Compound	Symmetry	Theory	Lowest Γ-point phonon frequency excluding acoustic modes (imaginary reported as negative) [cm⁻¹]
In₂S₂Se	Immm, orthorhombic	DFT (PBEsol)	-41.93